Computed values

Compound	Space group	Case	Functional	Remark	Result	measured
cubic perovskite RbZnF3	Pm-3m	+1% biaxial strain in the (110) plane	HSE06@PBE	-	computed band gap 6.25 eV	-
RuPbBa₂O₆	C2/m	-	GGA-PBE	-	computed band gap 0.00 eV	-
B₂NAs	P3̄m1	-	LAK	-	computed band gap 0.00 eV	-
LuSi2TaO8	I-4m2	-	SevenNet-l3i5 (machine-learned potential)	-	formation energy -2.99 eV per atom	-
WCa₂TeO₈	I4̄	ε_biax = -2% in the (100) plane	GGA-PBEsol	-	volume 12.6 Å³ per atom	-
MoZn3	Pm-3m	-	GGA-PBE	-	lowest optical phonon at the zone centre (negative if imaginary) 159.4 cm⁻¹	-
SbGa₄As₅	I4̄	-	r²SCAN	-	formation energy -0.21 eV per atom	-
Ti₃NbSi₄	Pmmm	ε_biax = +1.2% in the (001) plane	GGA-PBEsol	-	volume 14.7 Å³ per atom	-
MoReS3Se	-	sheet	r²SCAN	doubtful	work function 4.73 eV	-
SnPbSb₂	P6̄m2	-	GGA-PBE	-	density of states within about 0.2 eV of the Fermi level 0.251 states/eV per atom; mean Fermi velocity 6.746 10⁵ m/s	-
AlGa₃N₄	P4̄3m	ε_[111] = -1%, uniaxial	GGA-PBE	without LO-TO splitting	highest zone-center phonon frequency 684 cm⁻¹	-
Fe4PtNi3	P4/mmm	-	GGA-PBEsol	-	density of states within about 0.2 eV of the Fermi level 0.653 states/eV per atom; spin polarisation near the Fermi level -35.06 %; largest spin moment on one atom 2.625 μB	-
NiPtSi₂	Pmc2₁	ε_biax = -0.75% in the (001) plane	GGA-PBE	-	density of states at the Fermi level 0.235 states/eV per atom; energy relative to the unstrained cell 1.433 meV/atom; mean in-plane stress, positive in tension -2.264 GPa	-
CuSnO2	P4mm	-	PW91	-	density of states within about 0.2 eV of the Fermi level 0.441 states/eV per atom; mean Fermi velocity 3.312 10⁵ m/s	-
CuPt-ordered GaInP₂	R3m	-	PET-OMAD-S (machine-learned potential)	-	formation energy -0.27 eV per atom	-
SnSiGe₂	I4̄2d	ε_[001] = +2%, uniaxial	GGA-PBE	-	energy relative to the unstrained cell 2.374 meV/atom; uniaxial stress, positive in tension 1.523 GPa	-
NaLaSn2O6	Fm-3m	-	GGA-PBE	-	volume 13.5 Å³ per atom	-
rock-salt YAs	Fm-3m	-	GGA-PBEsol	-	density of states within about 0.2 eV of the Fermi level 0.118 states/eV per atom	-
HfZnP₂	R3m	at 1 GPa	GGA-PBE	-	change in volume -1.531 %	-
cubic SrCl₂	-	ε_biax = +1% in the (001) plane	HSE06+D3(BJ)-ATM	-	computed band gap 6.61 eV	unstrained SrCl2 (Fm-3m): band gap = 7.5 eV
Bi₃Al₂Ga	P3m1	-	GGA-PBEsol	-	lowest optical phonon at the zone centre (negative if imaginary) 27.93 cm⁻¹	-
Cu₂SrS₂	I4/mmm	-	AM05	-	formation energy -0.87 eV per atom	-
Al₈CuRh₂Co	Cmmm	-	MACE-MPA-0 (machine-learned potential)	-	shear modulus (Hill average) 61.83 GPa; Young's modulus (Hill average) 159.3 GPa	-
MgY₂Se₄ spinel	-	-	MACE-MPA-0 (machine-learned potential)	-	formation energy -1.72 eV per atom	-